a-In–Ga–Zn–O with cation ratio In:Ga:Zn = 1:2:1, O atom (bonded to 2 In and 1 Ga at 1.84 to 2.18 Å), defect-free, quenched sample 8 by HSE06 on r2SCAN geometries (remark: such values missed their lab check; a learned potential made the glass) -> C_Q (e²qQ/h) of ¹⁷O 5.46 MHz
a-In–Ga–Zn–O with cation ratio In:Ga:Zn = 3:2:1, O atom (bonded to 1 In, 2 Ga and 1 Zn at 1.93 to 2.16 Å), defect-free, quenched sample 8 by HSE06 on r2SCAN geometries (remark: such values missed their lab check; a learned potential made the glass) -> C_Q (e²qQ/h) of ¹⁷O 1.12 MHz
non-crystalline Ga-Zn oxide of metal composition Ga:Zn = 1:1, O atom (bonded to 2 Ga and 1 Zn; 2.97 Å from the defect) at an O vacancy holding two H (charge 0; as two H on metals; the missing O was bonded to 2 Ga and 1 Zn; nearest metals Ga at 1.7 Å, Ga at 2.9 Å, Ga at 3.1 Å, Zn at 3.6 Å and Ga at 3.7 Å) by HSE06 on r2SCAN geometries (remark: such values missed their lab check; a learned potential made the glass; includes a lasting rearrangement of the glass) -> C_Q (e²qQ/h) of ¹⁷O 5.30 MHz
non-crystalline In-Ga oxide of metal composition In:Ga = 1:2, O atom (bonded to 3 Ga; 2.86 Å from the defect) at an O vacancy holding two H (charge 0; as two H on metals; the missing O was bonded to 3 Ga; nearest metals Ga at 1.9 Å, Ga at 2.3 Å, Ga at 2.7 Å, Ga at 3.0 Å and Ga at 3.3 Å) by HSE06 on r2SCAN geometries (remark: such values missed their lab check; a learned potential made the glass; includes a lasting rearrangement of the glass) -> C_Q (e²qQ/h) of ¹⁷O 5.31 MHz
a-In–Ga–Zn–O with cation ratio In:Ga:Zn = 3:1:1, O atom (bonded to 3 In; 2.83 Å from the defect) at an O vacancy with one H 2.7 Å away (charge -1; as H on metal; the missing O was bonded to 2 In and 1 Ga; the metals nearest to the vacant site are In at 1.5 Å, Ga at 1.7 Å, In at 2.9 Å, Zn at 3.2 Å and In at 3.3 Å) by HSE06 on r2SCAN geometries (remark: such values missed their lab check; a learned potential made the glass; metals trap two of the electrons, and in HSE06 such forms are almost never as stable as charge +1; includes a lasting rearrangement of the glass) -> C_Q (e²qQ/h) of ¹⁷O 3.67 MHz
non-crystalline In-Ga oxide of metal composition In:Ga = 2:1, O atom (bonded to 3 In and 1 Ga at 1.91 to 2.27 Å), defect-free, quenched sample 5 by HSE06 on r2SCAN geometries (remark: such values missed their lab check; a learned potential made the glass) -> C_Q (e²qQ/h) of ¹⁷O -1.73 MHz
non-crystalline In-Ga oxide of metal composition In:Ga = 1:5, O atom (bonded to 3 Ga at 1.85 to 1.86 Å), defect-free, quenched sample 7 by HSE06 on r2SCAN geometries (remark: such values missed their lab check; a learned potential made the glass) -> C_Q (e²qQ/h) of ¹⁷O 6.99 MHz
a-In–Ga–Zn–O with cation ratio In:Ga:Zn = 1:1:4, O atom (bonded to 1 In and 3 Zn; 3.66 Å from the defect) at interstitial H (charge +1; as a hydroxyl; nearest metals Zn at 2.4 Å, Zn at 2.4 Å, Zn at 2.5 Å, Zn at 2.7 Å and In at 2.7 Å) by LAK on r2SCAN geometries (remark: such values missed their lab check; a learned potential made the glass) -> C_Q (e²qQ/h) of ¹⁷O -1.95 MHz
amorphous In-Ga-Zn oxide (In:Ga:Zn = 1:1:2), O atom (bonded to 1 Ga and 2 Zn; 3.20 Å from the defect) at interstitial H (charge -1; as a hydroxyl; nearest metals Zn at 2.5 Å, Zn at 2.6 Å, Zn at 2.6 Å, Zn at 2.6 Å and In at 2.7 Å) by HSE06 on r2SCAN geometries (remark: such values missed their lab check; a learned potential made the glass; it may ionize in a larger cell; metals trap two of the electrons, and in HSE06 such forms are almost never as stable as charge +1; includes a lasting rearrangement of the glass) -> C_Q (e²qQ/h) of ¹⁷O -4.39 MHz
non-crystalline In-Zn oxide of metal composition In:Zn = 2:1, O atom (bonded to 4 In; 3.72 Å from the defect) at two interstitial H from a split H2 (charge 0; as one H on metal and a hydroxyl; the metals nearest to either H are Zn at 1.6 Å, Zn at 1.7 Å, In at 2.6 Å, Zn at 2.6 Å and In at 2.6 Å) by LAK on r2SCAN geometries (remark: such values missed their lab check; a learned potential made the glass) -> C_Q (e²qQ/h) of ¹⁷O -1.27 MHz
non-crystalline In-Zn oxide of metal composition In:Zn = 1:3, O atom (bonded to 4 Zn; 3.09 Å from the defect) at an O vacancy with one H 3.7 Å away (charge -1; as H on metal; the missing O was bonded to 4 Zn; the metals nearest to the vacant site are Zn at 1.3 Å, Zn at 1.7 Å, Zn at 1.7 Å, Zn at 2.8 Å and In at 3.3 Å) by r²SCAN (remark: such values missed their lab check; a learned potential made the glass; it may ionize in a larger cell; metals trap two of the electrons, and in HSE06 such forms are almost never as stable as charge +1; includes a lasting rearrangement of the glass) -> C_Q (e²qQ/h) of ¹⁷O 2.05 MHz, η (EFG) 0.74
non-crystalline Ga-Zn oxide of metal composition Ga:Zn = 5:1, O atom (bonded to 3 Ga; 3.04 Å from the defect) at an O vacancy holding one H (charge -1; as H on metal; the missing O was bonded to 3 Ga and 1 Zn; nearest metals Ga at 1.6 Å, Ga at 1.7 Å, Ga at 2.3 Å, Zn at 2.6 Å and Ga at 3.4 Å) by r²SCAN (remark: such values missed their lab check; a learned potential made the glass; metals trap two of the electrons) -> C_Q (e²qQ/h) of ¹⁷O 6.09 MHz, η (EFG) 0.21
non-crystalline Ga-Zn oxide of metal composition Ga:Zn = 2:1, O atom (bonded to 2 Ga and 2 Zn at 1.85 to 2.15 Å), defect-free, quenched sample 3 by r²SCAN (remark: such values missed their lab check; a learned potential made the glass) -> C_Q (e²qQ/h) of ¹⁷O -2.53 MHz, η (EFG) 0.57
amorphous In-Ga oxide (In:Ga = 1:1), O atom (bonded to 1 In and 2 Ga; 2.25 Å from the defect) at interstitial H (charge -1; as a hydroxyl; nearest metals Ga at 2.6 Å, In at 2.6 Å, In at 2.6 Å, Ga at 3.1 Å and In at 3.2 Å) by LAK on r2SCAN geometries (remark: such values missed their lab check; a learned potential made the glass; it may ionize in a larger cell; metals trap two of the electrons, and in HSE06 such forms are almost never as stable as charge +1; includes a lasting rearrangement of the glass) -> C_Q (e²qQ/h) of ¹⁷O 5.03 MHz
amorphous InGaZnO4, O atom (bonded to 1 In, 2 Ga and 1 Zn; 2.99 Å from the defect) at an O vacancy holding one H (charge -1; as H on metal; the missing O was bonded to 1 In, 1 Ga and 1 Zn; nearest metals Ga at 1.7 Å, Zn at 1.7 Å, In at 2.4 Å, Ga at 2.6 Å and In at 2.9 Å) by HSE06 on r2SCAN geometries (remark: such values missed their lab check; a learned potential made the glass; it may ionize in a larger cell; metals trap two of the electrons, and in HSE06 such forms are almost never as stable as charge +1) -> C_Q (e²qQ/h) of ¹⁷O 2.60 MHz
non-crystalline In-Zn oxide of metal composition In:Zn = 1:5, O atom (bonded to 4 Zn; 2.76 Å from the defect) at interstitial H (charge -1; as a hydroxyl; nearest metals Zn at 2.4 Å, Zn at 2.4 Å, In at 2.6 Å, Zn at 2.7 Å and In at 2.9 Å) by HSE06 on r2SCAN geometries (remark: such values missed their lab check; a learned potential made the glass; it may ionize in a larger cell; metals trap two of the electrons, and in HSE06 such forms are almost never as stable as charge +1) -> C_Q (e²qQ/h) of ¹⁷O 2.83 MHz
non-crystalline In-Zn oxide of metal composition In:Zn = 5:1, O atom (bonded to 2 In and 1 Zn; 3.66 Å from the defect) at interstitial H (charge -1; as H on metal; nearest metals In at 1.9 Å, In at 1.9 Å, In at 3.1 Å, In at 3.3 Å and Zn at 3.4 Å) by r²SCAN (remark: such values missed their lab check; a learned potential made the glass; usually not the lowest form at this charge) -> C_Q (e²qQ/h) of ¹⁷O 4.77 MHz, η (EFG) 0.15
a-In–Ga–Zn–O with cation ratio In:Ga:Zn = 1:4:1, O atom (bonded to 2 Ga and 1 Zn at 1.87 to 2.00 Å), defect-free, quenched sample 4 by r²SCAN (remark: such values missed their lab check; a learned potential made the glass) -> C_Q (e²qQ/h) of ¹⁷O 5.19 MHz, η (EFG) 0.34
amorphous In-Ga oxide (In:Ga = 3:1), O atom (bonded to 3 In; 1.73 Å from the defect) at interstitial H (charge +1; as a hydroxyl; nearest metals Ga at 2.4 Å, In at 2.6 Å, In at 2.7 Å, In at 2.9 Å and In at 3.1 Å) by LAK on r2SCAN geometries (remark: such values missed their lab check; a learned potential made the glass) -> C_Q (e²qQ/h) of ¹⁷O 3.60 MHz
a-In–Ga–Zn–O with cation ratio In:Ga:Zn = 10:1:1, O atom (bonded to 2 In and 1 Ga; 2.75 Å from the defect) at interstitial H (charge -1; as H on metal; nearest metals In at 1.7 Å, Zn at 2.2 Å, Ga at 3.0 Å, In at 3.1 Å and In at 3.5 Å) by HSE06 on r2SCAN geometries (remark: such values missed their lab check; a learned potential made the glass; usually not the lowest form at this charge; includes a lasting rearrangement of the glass) -> C_Q (e²qQ/h) of ¹⁷O 5.10 MHz
amorphous In-Ga-Zn oxide (In:Ga:Zn = 5:1:3), O atom (bonded to 3 In and 1 Zn; 3.87 Å from the defect) at an O vacancy (charge +2; the missing O was bonded to 3 In and 1 Zn; nearest metals Zn at 2.1 Å, In at 2.5 Å, In at 2.6 Å, In at 2.8 Å and Zn at 3.1 Å) by LAK on r2SCAN geometries (remark: such values missed their lab check; a learned potential made the glass; includes a lasting rearrangement of the glass) -> C_Q (e²qQ/h) of ¹⁷O 0.98 MHz
amorphous In-Zn oxide (In:Zn = 1:2), O atom (bonded to 2 In and 2 Zn; 2.23 Å from the defect) at an O vacancy (charge +2; the missing O was bonded to 5 Zn; nearest metals Zn at 2.0 Å, Zn at 2.1 Å, Zn at 2.1 Å, Zn at 2.5 Å and Zn at 2.5 Å) by r²SCAN (remark: such values missed their lab check; a learned potential made the glass; includes a lasting rearrangement of the glass) -> C_Q (e²qQ/h) of ¹⁷O 2.52 MHz, η (EFG) 0.44
amorphous In2O3 (a-In2O3), O atom (neighbours In at 2.15 Å (which has 5 O), In at 2.16 Å (6 O), In at 2.18 Å (6 O), In at 2.42 Å (5 O); 2.75 Å from the defect) at an O vacancy (charge 0; the missing O was bonded to 4 In; nearest metals In at 1.8 Å, In at 1.9 Å, In at 2.2 Å, In at 2.9 Å and In at 3.5 Å) by HSE06 on r2SCAN geometries (remark: such values missed their lab check; a learned potential made the glass; it may ionize in a larger cell) -> C_Q (e²qQ/h) of ¹⁷O -2.63 MHz, η (EFG) 0.56
a-In–Ga–Zn–O with cation ratio In:Ga:Zn = 1:3:2, O atom (bonded to 2 Ga and 1 Zn; 3.50 Å from the defect) at an O vacancy holding two H (charge +2; as one H on metal and a hydroxyl; the missing O was bonded to 1 Ga and 3 Zn; nearest metals Zn at 1.8 Å, Zn at 1.9 Å, Ga at 2.2 Å, Zn at 2.9 Å and Ga at 3.3 Å) by HSE06 on r2SCAN geometries (remark: such values missed their lab check; a learned potential made the glass) -> C_Q (e²qQ/h) of ¹⁷O -4.32 MHz
amorphous In-Ga-Zn oxide (In:Ga:Zn = 4:1:1), O atom (bonded to 4 In; 3.43 Å from the defect) at an O vacancy with one H 3.2 Å away (charge -1; as H on metal; the missing O was bonded to 2 In, 1 Ga and 1 Zn; the metals nearest to the vacant site are Ga at 1.5 Å, In at 1.9 Å, In at 2.1 Å, Ga at 3.7 Å and In at 3.8 Å) by HSE06 on r2SCAN geometries (remark: such values missed their lab check; a learned potential made the glass; it may ionize in a larger cell; metals trap two of the electrons, and in HSE06 such forms are almost never as stable as charge +1; includes a lasting rearrangement of the glass) -> C_Q (e²qQ/h) of ¹⁷O -2.57 MHz
non-crystalline Ga-Zn oxide of metal composition Ga:Zn = 1:5, O atom (neighbours Zn at 1.91 Å (which has 4 O), Zn at 1.99 Å (4 O), Zn at 2.02 Å (5 O), Zn at 2.03 Å (4 O); 3.3 Å from the defect) at an O vacancy (charge 0; the missing O was bonded to 2 Ga and 1 Zn; nearest metals Ga at 1.3 Å, Ga at 1.5 Å, Zn at 2.6 Å, Zn at 3.1 Å and Zn at 3.1 Å) by r²SCAN (remark: such values missed their lab check; a learned potential made the glass) -> C_Q (e²qQ/h) of ¹⁷O -1.77 MHz, η (EFG) 0.79
a-In–Ga–Zn–O with cation ratio In:Ga:Zn = 2:1:2, O atom (bonded to 1 In, 1 Ga and 2 Zn; 3.32 Å from the defect) at an O vacancy holding two H (charge +2; as one H on metal and a hydroxyl; the missing O was bonded to 2 In and 1 Zn; nearest metals In at 1.8 Å, Zn at 2.5 Å, Zn at 2.7 Å, In at 2.8 Å and Zn at 3.2 Å) by HSE06 on r2SCAN geometries (remark: such values missed their lab check; a learned potential made the glass; the structure isn't a minimum in HSE06; includes a lasting rearrangement of the glass) -> C_Q (e²qQ/h) of ¹⁷O 1.82 MHz
amorphous In-Ga-Zn oxide (In:Ga:Zn = 2:1:1), O atom (bonded to 4 In; 2.25 Å from the defect) at interstitial H (charge -1; as H on metal; nearest metals In at 1.8 Å, In at 2.1 Å, In at 2.8 Å, Ga at 3.1 Å and In at 3.2 Å) by LAK on r2SCAN geometries (remark: such values missed their lab check; a learned potential made the glass; usually not the lowest form at this charge) -> C_Q (e²qQ/h) of ¹⁷O 2.00 MHz
amorphous Ga2O3 (a-Ga2O3), O atom (bonded to 3 Ga; 3.67 Å from the defect) at an O vacancy holding one H (charge -1; as H on metal; the missing O was bonded to 3 Ga; nearest metals Ga at 1.5 Å, Ga at 1.8 Å, Ga at 2.2 Å, Ga at 3.3 Å and Ga at 3.4 Å) by r²SCAN (remark: such values missed their lab check; a learned potential made the glass; metals trap two of the electrons) -> C_Q (e²qQ/h) of ¹⁷O -5.62 MHz, η (EFG) 0.77
amorphous Ga-Zn oxide (Ga:Zn = 1:2), O atom (neighbours Ga at 1.93 Å (which has 3 O), Zn at 1.94 Å (4 O), Zn at 1.99 Å (4 O), Zn at 2.04 Å (3 O); 2.41 Å from the defect) at an O vacancy holding two H (charge 0; as two H on metals; the missing O was bonded to 1 Ga and 3 Zn; nearest metals Ga at 1.7 Å, Zn at 2.2 Å, Zn at 2.4 Å, Zn at 2.5 Å and Zn at 3.3 Å) by HSE06 on r2SCAN geometries (remark: such values missed their lab check; a learned potential made the glass; includes a lasting rearrangement of the glass) -> C_Q (e²qQ/h) of ¹⁷O -2.53 MHz, η (EFG) 0.35
a-In–Ga–Zn–O with cation ratio In:Ga:Zn = 1:3:6, O atom (neighbours Zn at 1.85 Å (which has 3 O), Ga at 1.96 Å (5 O), Zn at 1.98 Å (4 O), Zn at 2.10 Å (4 O); 3.27 Å from the defect) at an O vacancy (charge 0; the missing O was bonded to 4 Zn; nearest metals Zn at 1.6 Å, Zn at 1.8 Å, Zn at 1.9 Å, Zn at 2.6 Å and Ga at 3.5 Å) by LAK on r2SCAN geometries (remark: such values missed their lab check; a learned potential made the glass; the sign means little, as η is near 1) -> C_Q (e²qQ/h) of ¹⁷O 1.33 MHz, η (EFG) 0.95
amorphous In-Ga-Zn oxide (In:Ga:Zn = 2:3:1), O atom (bonded to 1 In, 1 Ga and 1 Zn; to 2 In, 1 Ga and 1 Zn without the defect; 3.24 Å from the defect) at an O vacancy holding one H (charge -1; as H on metal; the missing O was bonded to 3 In and 1 Ga; nearest metals Ga at 2.0 Å, In at 2.3 Å, In at 2.3 Å, In at 2.4 Å and Ga at 2.8 Å) by HSE06 on r2SCAN geometries (remark: such values missed their lab check; a learned potential made the glass; it may ionize in a larger cell; metals trap two of the electrons, and in HSE06 such forms are almost never as stable as charge +1; includes a lasting rearrangement of the glass) -> C_Q (e²qQ/h) of ¹⁷O 5.42 MHz